DFT results

Crystal & Theory & Result \\
\hline
ligand-exchange reaction Mo(CH$_{2}$CHCH$_{2}$)$_{4}$(g) + SiH$_{3}$N(CH$_{3}$)$_{2}$(g) → Mo(CH$_{2}$CHCH$_{2}$)$_{3}$(N(CH$_{3}$)$_{2}$)(g) + SiH$_{3}$CH$_{2}$CHCH$_{2}$(g) & ωB97X-D3(BJ) & r_Mo–N (new bond in product 1) 2.02 Å; Mayer bond index for the Mo-N bond formed in the first product 0.93; Hirshfeld charge of Mo in the first product 0.54 e; length of the newly formed Si–C bond in the second product 1.88 Å; MBO of the newly formed Si–C bond in product 2 1.03; Hirshfeld charge of the silicon atom in the second product 0.31 e \\
protolytic elimination of HI from MoI$_{4}$ + N$_{2}$H$_{4}$ to form Mo(NH$_{2}$NH)I$_{3}$ in the gas phase & ωB97X-D3(BJ) & r_Mo–N (new bond in product 1) 1.91 Å; Mayer bond index for the Mo-N bond formed in the first product 1.47; Hirshfeld charge of Mo in the first product 0.43 e; length of the newly formed H–I bond in the second product 1.61 Å; MBO of the newly formed H–I bond in product 2 0.99 \\